Formula  Space group  System  Method  Remark  Result
clean monoclinic HfO2(001) slab  -  surface O atom (bonded to 2 Hf, and to Al of the adsorbate; level with the adsorbate-free surface's top heavy atom) beside intact adsorbed AlEt3, adsorbed at a surface density of 0.95 × 10¹⁴ per cm²  PBEsol ΔSCF on r2SCAN+rVV10 geometries  its lab check passed, but had no case like this; the surface is metastable, as it has a lower form; at best metastable, as a reacted form is lower  O 1s binding energy (referenced to the vacuum level of the adsorbate-free surface, calibrated to one measured line) 536.05 eV; O 1s CLS relative to the substrate component -0.13 eV
zinc-blende CdS  F-43m  strontium substitutional on cadmium (SrCd)  r2SCAN with HSE06 band edges  -  single stable charge state of the dopant 0.00 e
BN  F-43m  beryllium–magnesium complex (BeB–MgB), lowest formation energy configuration for each q  DFT-HSE06  not checked against measurements  algebraically smallest eigenvalue of Pij, the elastic dipole tensor, in the 0 charge state (positive if the crystal expands) 23.9 eV; median of the three elastic dipole tensor eigenvalues for the defect with charge 0 (positive when the crystal tends to expand) 32.0 eV; largest eigenvalue of the defect force-dipole tensor at charge 0 (positive when the defect expands the lattice) 36.5 eV
MoC  P-6m2  interstitial F, most stable site, F taken from HF with release of H2  PBEsol on rescaled r2SCAN geometries  not checked against measurements  energy of solution ΔE_sol (ZPE not included) 5.09 eV; solution energy including r2SCAN zero-point energy 5.05 eV
surface-fluorinated α-Al2O3(0001), 10.2 F nm⁻²  -  ligand transfer F* + Al(CH3)3 → CH3* + AlF(CH3)2, which hands CH3 to a top Al atom (originally bonded to 2 O and 2 F; already with 1 CH3 in place of as many F), 1.37 nm² surface cell  ωB97M-V//r2SCAN+rVV10  not checked against measurements; the starting surface has a lower form  adsorption energy before reaction (negative if bound) -1.35 eV
hcp Ru Σ7 (0001) twist grain boundary containing In  -  solute at the Ru site with the most free volume, 1 atom per 1.33 nm²  DFT-r2SCAN  this method missed its lab check  segregation energy from substitutional solution in bulk ruthenium (negative when the solute is bound) -0.78 eV
Si2H6 adsorbed on Si(111), with one Cl on each top Si atom  -  coverage 0.87 per nm², reacted: split into SiH3 (on Si) and SiH3Cl (with Cl from the surface, unbound), 1 Si-Si bond opened  HSE06-D3//r2SCAN+rVV10  not checked against measurements; other products may be lower  reactive chemisorption energy, gas-phase reference (negative = exothermic) -0.62 eV
atomic Cu on a single PtS2 sheet (1T polytype, isolated adatom)  -  -  HSE06//r2SCAN+rVV10  the same calculation in r2SCAN+rVV10 missed its lab check on barriers; the program warned about an electronic state; may depend on the cell and k-mesh  ΔE_hop, easy direction 0.213 eV
Ir  Fm-3m  decohesion at a (111) layer of copper atoms substituting for iridium, Cu areal density 3.91 nm⁻², i.e. 1 per 4 in-plane primitive cells, uncharged cell, interlayer spacing 2.22 Å at the cut  DFT-r2SCAN  -  unrelaxed E_sep (opening δ = 0.25 Å) 0.520 J m-2; unrelaxed E_sep (opening δ = 0.45 Å) 1.285 J m-2; unrelaxed E_sep (opening δ = 0.65 Å) 2.067 J m-2; unrelaxed E_sep (opening δ = 0.9 Å) 2.906 J m-2; unrelaxed E_sep (opening δ = 1.4 Å) 4.006 J m-2; unrelaxed E_sep (opening δ = 2.2 Å) 4.720 J m-2
CH2CHO* + O* → CH2CO* + OH* on Pt(111)  -  -  rev-vdW-DF2  not checked against measurements  energy of reaction with all species adsorbed separately -0.63 eV
zinc-blende ZnS  F-43m  Ge on Zn's site  G₀W₀@r2SCAN + r2SCAN relaxation energies  a charge may not be stable; the host's gap may be too narrow; not converged with the cell's size; not checked against measurements  (+2/+1) level relative to the valence band maximum 1.77 eV; (+1/0) level relative to the valence band maximum 1.91 eV
zinc-blende InP  F-43m  phosphorus–sulfur complex (PIn–SP), charge +1, C3v symmetry, atom: the defect's P, with 3 P as neighbours  DFT-r2SCAN  further local modes may be missing  Einstein frequency along the stiffest axis (all other atoms fixed) 294 1/cm; ν̃_E (intermediate-stiffness axis, all other atoms fixed) 294 1/cm; lowest principal Einstein frequency of the atom with the rest of the lattice held fixed 262 1/cm
wurtzite GaN with Mg on 4.17% of the cation sites and Sn on 4.17% of the cation sites  -  stress-free, one quasi-random Ga44Mg2Sn2N48 cell, lowest unconstrained path found for polarization reversal in 48 formula units  r2SCAN+rVV10  -  saddle-point volume per cation site 23.56 Å3; (c/a)_TS 1.643; calculated VBM–CBM gap (at the transition state) 2.00 eV
VSi2  P6222  P_i diffusion, P replacing Si by kick-out, maximum-energy transition state for long-range migration in all three dimensions, coordination of P: 5 Si + 5 V, host Si shifted off lattice sites  DFT-r2SCAN  rough, from a coarse k-mesh  Ω_rel 19.5 Å3
zinc-blende CdTe  -  rhenium substitutional on cadmium (ReCd), total magnetic moment 4 μB for q = +1 and 5 μB for q = 0, metastable configuration at q = +1  DD-r2SCAN  such values missed their lab check  vertical emission energy for radiative electron capture at charge state +1 0.76 eV; vertical defect-to-conduction-band transition energy, initial charge 0 1.40 eV; vertical emission energy for radiative hole capture at charge state 0 0.40 eV; E_abs for hole photoemission to the valence band from q = +1 (vertical) 1.04 eV
RuAl(110) slab with Al/Ru termination and a NH3 adsorbate layer  -  surface cell area 1.01 nm²  rev-vdW-DF2  at best metastable in rev-vdW-DF2  φ (coverage 6.9 nm⁻²) 2.53 eV; layer-averaged Bader charge of the adsorbates at a surface density of 6.9 nm⁻² -0.04 e
added Pt atom in a-Ti38B25N37  -  starting positions at the largest voids, after relaxation, mean over sites  RPBE on r2SCAN geometries  the same calculation in r2SCAN missed its lab check; a learned potential made the glass; other atoms move most in some hops; some hops don't start from their lowest state; single hops understate the barrier to diffusion  lowest single-hop migration barrier 1.22 eV; solution energy at the transition state of the lowest-barrier hop (bulk Pt reference) 1.80 eV
first transition state in the aqueous cleavage of the B-O bond of B(OH)2-OPO(OH)2 (a cluster model of borophosphosilicate glass) by H3PO4  -  3 further explicit waters, etchant at 1 mol/L, associative path; at this point: B-O forms and 2 H transfers  B3LYP-D4/C-PCM  -  B–O distance to the leaving group 1.416 Å; imaginary frequency magnitude 202 1/cm; incipient B–O bond length 1.991 Å; angle between the incoming and leaving groups at the reaction center 102 degrees
α-AlF3  R-3c  interstitial silver (Ag_i)  G₀W₀@r2SCAN + r2SCAN relaxation energies  a lower state may be missing; the guest may have taken a host atom's site; less sure for a partly filled d or f shell; the host's gap may be too narrow; not converged with the cell's size; not checked against measurements  (+1/-1) level relative to the valence band maximum 10.96 eV
amorphous In-Ga-Zn oxide (In:Ga:Zn = 5:1:6)  -  Zn atom (bonded to 5 O; 3.98 Å from the defect) at an O vacancy holding two H (charge 0; as two H on metals; the missing O was bonded to 4 Zn; nearest metals Zn at 1.9 Å, Zn at 1.9 Å, Zn at 1.9 Å, Zn at 2.2 Å and Ga at 3.5 Å)  DFT-r2SCAN  such values missed their lab check; a learned potential made the glass; the sign means little, as η is near 1  C_Q(⁶⁷Zn) -19.0 MHz; asymmetry ηQ of the quadrupole coupling tensor 1
gas-phase reaction WO2(OH)Cl + H2O → WO2(OH)2 + HCl  -  -  transition-state theory with Eckart tunneling on PW6B95-D3(BJ)//ωB97X-D3(BJ)  the same calculation in ωB97M-V missed its lab check on rates  log10 rate constant (cm3 molecule-1 s-1, 100 °C, high-P limit) -20.0; log10 rate constant (cm3 molecule-1 s-1, 200 °C, high-P limit) -18.7; log10 rate constant (cm3 molecule-1 s-1, 300 °C, high-P limit) -17.8; log10 rate constant (cm3 molecule-1 s-1, 400 °C, high-P limit) -17.1
one Ag atom dissolved in the fluorosilicate dielectric (SiOF) with 7% F  -  EF − E_VBM = Eg/2  PBEsol on r2SCAN geometries  not checked against measurements; the glass is a bond-switching model  q of the most stable charge state 1 e
amorphous In-Ga-Zn oxide (In:Ga:Zn = 1:3:6)  -  O atom (bonded to 1 In, 1 Ga and 2 Zn; 2.92 Å from the defect) at an O vacancy holding one H (charge -1; as H on metal; the missing O was bonded to 1 Ga and 3 Zn; nearest metals Ga at 1.8 Å, Zn at 2.0 Å, Zn at 2.0 Å, Zn at 2.6 Å and In at 3.3 Å)  DFT-r2SCAN  such values missed their lab check; a learned potential made the glass; it may ionize in a larger cell; metals trap two of the electrons, and in HSE06 such forms are almost never as stable as charge +1; the sign means little, as η is near 1  ¹⁷O QCC (C_Q) 3.20 MHz; asymmetry ηQ of the quadrupole coupling tensor 0.94
In-Ga-Zn oxide (amorphous, 2:1:1 metal atomic ratio)  -  O atom (bonded to 3 In and 1 Zn; 2.43 Å from the defect) at an O vacancy holding one H (charge -1; as H on metal; the missing O was bonded to 1 In, 1 Ga and 1 Zn; nearest metals Ga at 1.5 Å, In at 1.8 Å, Zn at 2.1 Å, In at 3.6 Å and In at 3.6 Å)  DFT-r2SCAN  such values missed their lab check; a learned potential made the glass; it may ionize in a larger cell; metals trap two of the electrons, and in HSE06 such forms are almost never as stable as charge +1; the sign means little, as η is near 1  ¹⁷O QCC (C_Q) -3.28 MHz; asymmetry ηQ of the quadrupole coupling tensor 0.91